{"compound": "Ti₂ZrN₃", "space_group": "P2/m", "method": "GGA-PBEsol", "smallest first-neighbour distance of titanium [Å]": 2.105, "d_max from Ti to its first coordination shell [Å]": 2.204}